{"formula": "Lu(SeO3)F", "sg": "P21/m", "xc": "hybrid DFT (HSE06)", "calculated VBM–CBM gap [eV]": 5.38}